At the MS0 level, a (100)-oriented slab of CaCo₂Si₂ (approx. thickness 10 Å, Pd instead of the outermost Co) shows a work function φ of 3.99 eV.

At the r²SCAN+SOC level, AuCu₅ (100) (space group Cmmm) (7.3 Å slab) (remark: doubtful: the k-mesh, or the interpolation on it, may be too coarse) shows a work function φ of 4.66 eV.

According to r²SCAN+D3(BJ)-ATM, a C substitutional on B in a sheet of BSe (1 out of 32) has a work function φ of 3.40 eV.

At the DFT (r2SCAN) level, HfRuGa (101̄0) (space group P6̄2m) (12.1 Å slab) shows a work function φ of 4.37 eV.

According to WC, Y₃Au₂Zn (110) (space group P4/mmm) (12.6 Å slab) has a work function φ of 3.40 eV.

According to DFT-LDA, Mg₄NiAu₂ (101̄0) (space group R3̄m) (5.2 Å slab) has a work function φ of 3.95 eV.

At the r²SCAN+D3(BJ)+SOC level, AuAg₅ (101) (space group P4/mmm) (11.2 Å slab) shows a work function φ of 4.26 eV.

At the DFT (PBEsol) level, a (10-10) film of MgLaPd2Ge2 (about 8 Å thick (on the ordered crystal's own axes)) shows a work function φ of 4.56 eV.

At the DFT (PBEsol) level, WPtNi (110) (space group I4mm) (5.8 Å slab) shows a work function φ of 5.03 eV.

According to hybrid DFT (HSE06), SrLaGe₄ (100) (space group I4̄m2) (4.5 Å slab) has a work function φ of 3.64 eV.

At the DFT-LDA level, a (001)-oriented slab of Ta₃Mo (~11 Å thick ({332} of the parent cubic lattice), outermost Ta replaced by Nb) shows a work function φ of 4.13 eV.

At the HISS level, the (110) surface of Ba2P (space group Fd-3m) (11.6 Å film) shows a work function φ of 2.20 eV.